## NiCr$_{3}$ in Pm$\bar{3}$n, no. 223
r2SCAN results
total magnetic moment per atom: 0.0 Bohr magnetons per atom

## CsKFeCl4 in P21
r2SCAN+U+rVV10 results
total magnetic moment per atom: 0.0 Bohr magnetons per atom

## Mn3Fe in P4/mmm
r2SCAN results
total magnetic moment per atom: 1.5 Bohr magnetons per atom

## ZnPt$_{6}$W in P4/mmm, no. 123
r2SCAN results
total magnetic moment per atom: 0.0 Bohr magnetons per atom